Simulation summary

| formula | space group | system | method | result |
|---|---|---|---|---|
| CoNiCu2 | P3m1 | Al substituting for Ni (next to 6 Cu and 6 Ni), 25% Al | r2SCAN | N(E) within ~0.4 eV of EF 0.573 states/eV per atom; DOS spin polarization near EF -29.12 %; total spin magnetic moment of the cell 7.939 μB; maximum local spin moment 1.864 μB |
| Ta5Nb3C2N2 | P3m1, #156 | neutral Nb vacancy defect (site 2 of 3), periodic cell with 48 atoms | r2SCAN-L | N(E) within ~0.4 eV of EF 0.407 states/eV per atom |